Computed values

With r²SCAN, we obtain for Ta5GeSi2 (space group I4/mcm, #140) a formation energy of the most stable exchange antisite pair of 0.29 eV.
Calculations on La2Y3Ru2 (space group C2/c, #15) (elements: metals) with r²SCAN yield a formation energy of the most stable exchange antisite pair of 0.20 eV.
Calculations on ZrMnIr (space group Imma, #74) with r²SCAN yield a formation energy of the most stable exchange antisite pair of 0.75 eV.
With r²SCAN, we obtain for Ca2AuN (space group Cmcm, #63) (remark: another defect is cheaper) a formation energy of the most stable exchange antisite pair of 2.79 eV.
With r2SCAN+rVV10, we obtain for chalcopyrite CuGaTe2 (space group I-42d) a formation energy of the most stable exchange antisite pair of 0.82 eV.
With r2SCAN+rVV10, we obtain for CsAcHgTe3 (space group Cmcm, #63) a formation energy of the most stable exchange antisite pair of 2.13 eV.
Calculations on Cu2HgSnS4 (space group I-42m, #121) with r²SCAN yield a formation energy of the most stable exchange antisite pair of 0.22 eV.
With r²SCAN, we obtain for Co2BeSi (space group Fm-3m) a formation energy of the most stable exchange antisite pair of 0.94 eV.